Calculated properties

hexagonal BP (P6<sub>3</sub>/mmc, #194)
functional: rSCAN
remark: doubtful: it includes the strain energy of another functional's geometry
ΔH<sub>f</sub>: -0.09 eV/atom
experiment: BP (cubic, F-43m): formation enthalpy = -29 kcal/mol (295 K, from violet phosphorus)

triclinic Pb<sub>2</sub>AlGa<sub>3</sub>O<sub>8</sub> (P1, #1)
functional: SevenNet-l3i5 (machine-learned potential)
ΔH<sub>f</sub>: -1.88 eV/atom

orthorhombic Ti<sub>2</sub>HfCN<sub>2</sub> (Imm2, #44)
functional: PET-MAD-S 1.6 (machine-learned potential)
ΔH<sub>f</sub>: -1.70 eV/atom

monoclinic K<sub>2</sub>Cd<sub>2</sub>O<sub>3</sub> (P2<sub>1</sub>/c, #14)
functional: PBE+D3(BJ)
ΔH<sub>f</sub>: -1.20 eV/atom

hexagonal RbNiCl<sub>3</sub> (P6<sub>3</sub>/mmc, #194)
functional: LDA
remark: not the ground state; doubtful: it includes the strain energy of another functional's geometry
ΔH<sub>f</sub>: -1.33 eV/atom

Hf2MoWO10 (Cm)
functional: PBE
remark: doubtful: it includes the strain energy of another functional's geometry
ΔH<sub>f</sub>: -2.55 eV/atom

cubic SiGe<sub>7</sub> (P-43m, #215)
functional: PET-MAD-S 1.6 (machine-learned potential)
ΔH<sub>f</sub>: 0.00 eV/atom

NbW2ZrSi4 (Pm)
functional: PET-OMat-S (machine-learned potential)
ΔH<sub>f</sub>: -0.35 eV/atom